{"formula": "rhombohedral In4GaAs3Sb2", "sg": "R3m, no. 160", "case": "at 3 GPa", "xc": "r2SCAN+D3(BJ)", "volume [Å³ per atom]": 28.1}